DFT results

r2SCAN predicts that an H atom (neighbours Ga at 1.62 Å (which has 3 O), In at 2.02 Å (4 O); nearest O at 2.67 and 2.78 Å) at an O vacancy holding two H (charge +2; as one H on metal and a hydroxyl; the missing O was bonded to 2 In and 1 Ga; nearest metals Ga at 1.7 Å, In at 2.3 Å, In at 2.9 Å, In at 3.3 Å and Zn at 3.4 Å) in non-crystalline In–Ga–Zn oxide with [In]:[Ga]:[Zn] = 3:1:1 (remark: such values missed their lab check, which had only other elements; a learned potential made the glass; includes a lasting rearrangement of the glass) has an electric quadrupole coupling constant C_Q of the ²H nucleus of 0.068 MHz and an EFG asymmetry parameter η of 0.30.
HSE06 on r²SCAN geometries gives an H atom (neighbours In at 1.85 Å (which has 5 O), Zn at 1.87 Å (3 O); nearest O at 2.56 and 2.57 Å) at an O vacancy holding one H (charge -1; as H on metal; the missing O was bonded to 1 In and 2 Zn; nearest metals Zn at 1.6 Å, Zn at 1.8 Å, In at 1.8 Å, Zn at 2.8 Å and In at 2.9 Å) in amorphous In-Ga-Zn oxide (In:Ga:Zn = 1:1:4) (remark: such values missed their lab check, which had only other elements; a learned potential made the glass; metals trap two of the electrons, and in HSE06 such forms are almost never as stable as charge +1) an electric quadrupole coupling constant C_Q of the ²H nucleus of 0.037 MHz and an EFG asymmetry parameter η of 0.67.
LAK on r²SCAN geometries gives an H atom (neighbours In at 1.75 Å (which has 4 O); nearest O at 2.49 and 2.77 Å) at an O vacancy with one H 2.7 Å away (charge -1; as H on metal; the missing O was bonded to 3 In; the metals nearest to the vacant site are Ga at 1.6 Å, In at 2.1 Å, In at 2.1 Å, In at 2.2 Å and In at 3.9 Å) in non-crystalline In–Ga–Zn oxide with [In]:[Ga]:[Zn] = 10:1:1 (remark: such values missed their lab check, which had only other elements; a learned potential made the glass; it may ionize in a larger cell; metals trap two of the electrons, and in HSE06 such forms are almost never as stable as charge +1) an electric quadrupole coupling constant C_Q of the ²H nucleus of 0.059 MHz and an EFG asymmetry parameter η of 0.07.
HSE06 on r²SCAN geometries gives an H atom (of a hydroxyl; nearest O at 0.991 and 1.85 Å; its O has In at 2.12 Å (which has 5 O), In at 2.14 Å (5 O), In at 2.63 Å (6 O)) at interstitial H (charge +1; as a hydroxyl; nearest metals Ga at 2.6 Å, In at 2.7 Å, In at 2.8 Å, In at 2.9 Å and Zn at 3.3 Å) in non-crystalline In–Ga–Zn oxide with [In]:[Ga]:[Zn] = 5:1:6 (remark: such values missed their lab check, which had only other elements; a learned potential made the glass) an electric quadrupole coupling constant C_Q of the ²H nucleus of 0.221 MHz and an EFG asymmetry parameter η of 0.04.
HSE06 on r²SCAN geometries predicts that an H atom (neighbours Zn at 1.61 Å (which has 3 O), Zn at 1.76 Å (4 O); nearest O at 2.60 and 2.71 Å) at interstitial H (charge -1; as H on metal; nearest metals Zn at 1.6 Å, Zn at 1.8 Å, Zn at 3.1 Å, Zn at 3.2 Å and Ga at 3.3 Å) in a-Ga-Zn-O (cation ratio Ga:Zn = 1:5) (remark: such values missed their lab check, which had only other elements; a learned potential made the glass; usually not the lowest form at this charge) has an electric quadrupole coupling constant C_Q of the ²H nucleus of 0.093 MHz and an EFG asymmetry parameter η of 0.02.
HSE06 on r²SCAN geometries predicts that an H atom (neighbours Zn at 1.54 Å (which has 3 O), In at 2.20 Å (5 O); nearest O at 2.34 and 2.42 Å) at an O vacancy with one H 3.6 Å away (charge -1; as H on metal; the missing O was bonded to 1 In, 2 Ga and 1 Zn; the metals nearest to the vacant site are Ga at 1.3 Å, In at 1.7 Å, Zn at 2.7 Å, Ga at 3.1 Å and Zn at 3.3 Å) in non-crystalline In–Ga–Zn oxide with [In]:[Ga]:[Zn] = 2:1:3 (remark: such values missed their lab check, which had only other elements; a learned potential made the glass; metals trap two of the electrons, and in HSE06 such forms are almost never as stable as charge +1) has an electric quadrupole coupling constant C_Q of the ²H nucleus of 0.068 MHz and an EFG asymmetry parameter η of 0.24.
LAK on r²SCAN geometries predicts that an H atom (neighbours Ga at 1.59 Å (which has 4 O); nearest O at 2.40 and 2.53 Å) at interstitial H (charge -1; as H on metal; nearest metals Ga at 1.6 Å, Ga at 2.5 Å, Zn at 2.6 Å, Ga at 2.9 Å and Ga at 3.1 Å) in a-Ga-Zn-O (cation ratio Ga:Zn = 2:1) (remark: such values missed their lab check, which had only other elements; a learned potential made the glass; usually not the lowest form at this charge) has an electric quadrupole coupling constant C_Q of the ²H nucleus of 0.067 MHz and an EFG asymmetry parameter η of 0.08.
HSE06 on r²SCAN geometries predicts that an H atom (neighbours Zn at 1.60 Å (which has 3 O), Zn at 1.82 Å (4 O); nearest O at 2.43 and 2.67 Å) at interstitial H (charge -1; as H on metal; nearest metals Zn at 1.6 Å, Zn at 1.8 Å, Ga at 2.9 Å, Zn at 3.2 Å and Zn at 3.3 Å) in a-Ga-Zn-O (cation ratio Ga:Zn = 1:1) (remark: such values missed their lab check, which had only other elements; a learned potential made the glass; usually not the lowest form at this charge) has an electric quadrupole coupling constant C_Q of the ²H nucleus of 0.048 MHz and an EFG asymmetry parameter η of 0.72.
r2SCAN gives an H atom (neighbours Zn at 1.67 Å (which has 4 O), Ga at 2.04 Å (4 O), In at 2.17 Å (5 O), In at 2.32 Å (6 O); nearest O at 2.40 and 2.42 Å) at interstitial H (charge -1; as H on metal; nearest metals Zn at 1.7 Å, Ga at 2.0 Å, In at 2.2 Å, In at 2.3 Å and Zn at 2.9 Å) in non-crystalline In–Ga–Zn oxide with [In]:[Ga]:[Zn] = 2:3:1 (remark: such values missed their lab check, which had only other elements; a learned potential made the glass; usually not the lowest form at this charge) an electric quadrupole coupling constant C_Q of the ²H nucleus of 0.038 MHz and an EFG asymmetry parameter η of 0.19.
HSE06 on r²SCAN geometries predicts that an H atom (neighbours Ga at 1.65 Å (which has 3 O), In at 2.11 Å (5 O); nearest O at 2.69 and 2.76 Å) at an O vacancy holding one H (charge +1; as H on metal; the missing O was bonded to 2 In and 1 Ga; nearest metals Ga at 1.9 Å, In at 2.1 Å, In at 2.7 Å, In at 3.3 Å and In at 3.5 Å) in a-In-Ga-O (cation ratio In:Ga = 2:1) (remark: such values missed their lab check, which had only other elements; a learned potential made the glass) has an electric quadrupole coupling constant C_Q of the ²H nucleus of 0.067 MHz and an EFG asymmetry parameter η of 0.18.
r2SCAN gives an H atom (of a hydroxyl; nearest O at 0.974 and 2.08 Å; its O has Zn at 2.07 Å (which has 4 O), In at 2.17 Å (5 O), Zn at 2.21 Å (4 O)) at an O vacancy holding two H (charge +2; as one H on metal and a hydroxyl; the missing O was bonded to 2 In and 2 Zn; nearest metals In at 2.1 Å, Zn at 2.1 Å, Zn at 2.4 Å, In at 2.8 Å and Zn at 3.0 Å) in a-In-Zn-O (cation ratio In:Zn = 1:2) (remark: such values missed their lab check, which had only other elements; a learned potential made the glass) an electric quadrupole coupling constant C_Q of the ²H nucleus of 0.270 MHz and an EFG asymmetry parameter η of 0.03.
HSE06 on r²SCAN geometries predicts that an H atom (neighbours In at 1.85 Å (which has 4 O), In at 1.99 Å (4 O), In at 2.35 Å (4 O); nearest O at 2.44 and 2.61 Å) at an O vacancy with one H 2.5 Å away (charge -1; as H on metal; the missing O was bonded to 4 In; the metals nearest to the vacant site are In at 1.9 Å, In at 2.0 Å, In at 2.0 Å, In at 2.4 Å and In at 3.7 Å) in amorphous In-Ga-Zn oxide (In:Ga:Zn = 4:1:1) (remark: such values missed their lab check, which had only other elements; a learned potential made the glass; the structure isn't a minimum in HSE06; it may ionize in a larger cell; metals trap two of the electrons, and in HSE06 such forms are almost never as stable as charge +1; includes a lasting rearrangement of the glass) has an electric quadrupole coupling constant C_Q of the ²H nucleus of 0.060 MHz and an EFG asymmetry parameter η of 0.37.
LAK on r²SCAN geometries gives an H atom (of a hydroxyl; nearest O at 0.978 and 1.81 Å; its O has Zn at 2.04 Å (which has 4 O), Zn at 2.04 Å (4 O), In at 2.26 Å (6 O)) at interstitial H (charge -1; as a hydroxyl; nearest metals Zn at 2.6 Å, In at 2.6 Å, Ga at 2.6 Å, Zn at 2.6 Å and Ga at 2.7 Å) in amorphous In-Ga-Zn oxide (In:Ga:Zn = 5:1:3) (remark: such values missed their lab check, which had only other elements; a learned potential made the glass; it may ionize in a larger cell; metals trap two of the electrons, and in HSE06 such forms are almost never as stable as charge +1; includes a lasting rearrangement of the glass) an electric quadrupole coupling constant C_Q of the ²H nucleus of 0.247 MHz and an EFG asymmetry parameter η of 0.03.
r2SCAN predicts that an H atom (of a hydroxyl; nearest O at 0.969 and 2.36 Å; its O has Ga at 2.02 Å (which has 5 O), In at 2.17 Å (6 O), Zn at 2.23 Å (4 O)) at interstitial H (charge -1; as a hydroxyl; nearest metals Ga at 2.5 Å, Zn at 2.7 Å, In at 2.7 Å, Ga at 3.0 Å and In at 3.0 Å) in non-crystalline In–Ga–Zn oxide with [In]:[Ga]:[Zn] = 1:4:1 (remark: such values missed their lab check, which had only other elements; a learned potential made the glass; it may ionize in a larger cell; metals trap two of the electrons, and in HSE06 such forms are almost never as stable as charge +1; includes a lasting rearrangement of the glass) has an electric quadrupole coupling constant C_Q of the ²H nucleus of 0.289 MHz and an EFG asymmetry parameter η of 0.01.
HSE06 on r²SCAN geometries predicts that an H atom (of a hydroxyl; nearest O at 0.983 and 1.65 Å; its O has Zn at 2.05 Å (which has 4 O), In at 2.13 Å (6 O), In at 2.26 Å (5 O)) at interstitial H (charge -1; as a hydroxyl; nearest metals In at 2.4 Å, In at 2.5 Å, Zn at 2.6 Å, In at 2.7 Å and In at 2.8 Å) in a-In-Zn-O (cation ratio In:Zn = 2:1) (remark: such values missed their lab check, which had only other elements; a learned potential made the glass; it may ionize in a larger cell; metals trap two of the electrons, and in HSE06 such forms are almost never as stable as charge +1; includes a lasting rearrangement of the glass) has an electric quadrupole coupling constant C_Q of the ²H nucleus of 0.226 MHz and an EFG asymmetry parameter η of 0.10.
r2SCAN predicts that an H atom (of a hydroxyl; nearest O at 0.974 and 2.02 Å; its O has Ga at 1.96 Å (which has 5 O), Ga at 1.97 Å (5 O)) at interstitial H (charge -1; as a hydroxyl; nearest metals Ga at 2.4 Å, Ga at 2.5 Å, Ga at 2.5 Å, Ga at 2.7 Å and Ga at 2.9 Å) in a-Ga-Zn-O (cation ratio Ga:Zn = 5:1) (remark: such values missed their lab check, which had only other elements; a learned potential made the glass; metals trap two of the electrons; includes a lasting rearrangement of the glass) has an electric quadrupole coupling constant C_Q of the ²H nucleus of 0.262 MHz and an EFG asymmetry parameter η of 0.04.
HSE06 on r²SCAN geometries predicts that an H atom (neighbours Ga at 1.74 Å (which has 4 O), In at 1.91 Å (5 O); nearest O at 2.36 and 2.38 Å) at interstitial H (charge -1; as H on metal; nearest metals Ga at 1.7 Å, In at 1.9 Å, Ga at 2.9 Å, Ga at 3.0 Å and In at 3.5 Å) in a-In-Ga-O (cation ratio In:Ga = 1:1) (remark: such values missed their lab check, which had only other elements; a learned potential made the glass; usually not the lowest form at this charge) has an electric quadrupole coupling constant C_Q of the ²H nucleus of 0.044 MHz and an EFG asymmetry parameter η of 0.69.
LAK on r²SCAN geometries gives an H atom (of a hydroxyl; nearest O at 0.972 and 2.10 Å; its O has Ga at 1.96 Å (which has 5 O), Ga at 2.22 Å (5 O), In at 2.29 Å (4 O)) at interstitial H (charge -1; as a hydroxyl; nearest metals Ga at 2.5 Å, Ga at 2.5 Å, Ga at 2.8 Å, In at 2.8 Å and In at 3.0 Å) in non-crystalline In–Ga–Zn oxide with [In]:[Ga]:[Zn] = 1:2:1 (remark: such values missed their lab check, which had only other elements; a learned potential made the glass; it may ionize in a larger cell; metals trap two of the electrons, and in HSE06 such forms are almost never as stable as charge +1; includes a lasting rearrangement of the glass) an electric quadrupole coupling constant C_Q of the ²H nucleus of 0.277 MHz and an EFG asymmetry parameter η of 0.01.
HSE06 on r²SCAN geometries predicts that an H atom (of a hydroxyl; nearest O at 0.976 and 1.76 Å; its O has Zn at 1.95 Å (which has 3 O), Zn at 2.00 Å (4 O), Zn at 2.22 Å (5 O)) at interstitial H (charge -1; as a hydroxyl; nearest metals Zn at 2.4 Å, Ga at 2.4 Å, Zn at 2.5 Å, Zn at 2.6 Å and Ga at 2.6 Å) in non-crystalline In–Ga–Zn oxide with [In]:[Ga]:[Zn] = 1:3:6 (remark: such values missed their lab check, which had only other elements; a learned potential made the glass; metals trap two of the electrons, and in HSE06 such forms are almost never as stable as charge +1; includes a lasting rearrangement of the glass) has an electric quadrupole coupling constant C_Q of the ²H nucleus of 0.252 MHz and an EFG asymmetry parameter η of 0.02.
r2SCAN predicts that an H atom (of a hydroxyl; nearest O at 0.978 and 1.75 Å; its O has Ga at 1.91 Å (which has 6 O), Ga at 2.13 Å (4 O), Ga at 2.18 Å (5 O)) at interstitial H (charge -1; as a hydroxyl; nearest metals Ga at 2.2 Å, Ga at 2.3 Å, Ga at 2.3 Å, Ga at 2.6 Å and Ga at 2.7 Å) in amorphous In-Ga oxide (In:Ga = 1:5) (remark: such values missed their lab check, which had only other elements; a learned potential made the glass; metals trap two of the electrons, and in HSE06 such forms are almost never as stable as charge +1; includes a lasting rearrangement of the glass) has an electric quadrupole coupling constant C_Q of the ²H nucleus of 0.243 MHz and an EFG asymmetry parameter η of 0.07.
r2SCAN predicts that an H atom (of a hydroxyl; nearest O at 0.967 and 2.48 Å; its O has Zn at 1.99 Å (which has 5 O), Zn at 2.03 Å (4 O), Zn at 2.15 Å (5 O)) at interstitial H (charge +1; as a hydroxyl; nearest metals Zn at 2.2 Å, Zn at 2.3 Å, Zn at 2.5 Å, Zn at 2.8 Å and Zn at 2.9 Å) in a-In-Zn-O (cation ratio In:Zn = 1:5) (remark: such values missed their lab check, which had only other elements; a learned potential made the glass) has an electric quadrupole coupling constant C_Q of the ²H nucleus of 0.306 MHz and an EFG asymmetry parameter η of 0.02.
r2SCAN predicts that an H atom (neighbours Zn at 1.62 Å (which has 3 O), Zn at 1.66 Å (3 O), Zn at 2.02 Å (4 O); nearest O at 2.37 and 2.42 Å) at interstitial H (charge -1; as H on metal; nearest metals Zn at 1.6 Å, Zn at 1.7 Å, Zn at 2.0 Å, Zn at 2.6 Å and Zn at 3.4 Å) in a-In-Zn-O (cation ratio In:Zn = 1:3) (remark: such values missed their lab check, which had only other elements; a learned potential made the glass; usually not the lowest form at this charge; the sign means little, as η is near 1) has an electric quadrupole coupling constant C_Q of the ²H nucleus of 0.058 MHz and an EFG asymmetry parameter η of 0.94.
r2SCAN predicts that an H atom (of a hydroxyl; nearest O at 0.993 and 1.72 Å; its O has Zn at 1.92 Å (which has 4 O), In at 2.18 Å (7 O), In at 2.57 Å (6 O)) at an O vacancy holding two H (charge +2; as one H on metal and a hydroxyl; the missing O was bonded to 1 In and 2 Zn; nearest metals Zn at 1.9 Å, Zn at 2.0 Å, In at 2.1 Å, In at 3.3 Å and Ga at 3.4 Å) in non-crystalline In–Ga–Zn oxide with [In]:[Ga]:[Zn] = 3:1:2 (remark: such values missed their lab check, which had only other elements; a learned potential made the glass) has an electric quadrupole coupling constant C_Q of the ²H nucleus of 0.207 MHz and an EFG asymmetry parameter η of 0.08.
r2SCAN gives an H atom (neighbours Zn at 1.84 Å (which has 3 O), In at 1.89 Å (4 O); nearest O at 2.88 and 2.92 Å) at an O vacancy holding two H (charge +2; as one H on metal and a hydroxyl; the missing O was bonded to 3 In and 1 Zn; nearest metals Zn at 1.9 Å, In at 2.1 Å, In at 2.2 Å, Ga at 3.7 Å and In at 3.8 Å) in non-crystalline In–Ga–Zn oxide with [In]:[Ga]:[Zn] = 2:1:2 (remark: such values missed their lab check, which had only other elements; a learned potential made the glass) an electric quadrupole coupling constant C_Q of the ²H nucleus of 0.051 MHz and an EFG asymmetry parameter η of 0.28.